DFT results

r²SCAN run on trigonal Hf2Ti2Mn6BeSi [P-3m1, no. 164] finished: net moment = 0.00 μB per atom
r2SCAN+rVV10 run on monoclinic Pt2ScInTe5 [C2/m, no. 12], no spin finished: energy of formation = -0.71 eV per atom
HSE run on orthorhombic As2Te3 [Cmc21, no. 36] finished: calculated least direct gap = 1.88 eV [observed: As2Te3 (C2/m): band gap 1.0 eV (298 K)]
r²SCAN run on MgCr2Si2 [I4/mmm] finished: density = 3.83 g/cm³, energy above competing phases = 172 meV/atom, cohesive energy = 3.65 eV/atom, states at Fermi level = 0.32 per eV per atom
r2SCAN+rVV10 run on In2SiS5 [C2/m] finished: energy of formation = -0.75 eV per atom
r²SCAN run on rhombohedral Hf3BN5 [R-3c, no. 167] finished: density = 9.17 g/cm³, energy above competing phases = 214 meV/atom, cohesive energy = 7.02 eV/atom
r²SCAN run on tetragonal MnRhCuAl2 [I4mm, no. 107] finished: shear modulus = 71 GPa, Young's modulus = 183 GPa
r²SCAN run on tetragonal Fe9Sn [I4/m, no. 87] finished: largest atomic moment = 2.89 μB, magnetisation = 2.19 T, size of the spin polarisation at Fermi level = 31 %, lead of parallel spins over the best other order = 40 meV per magnetic atom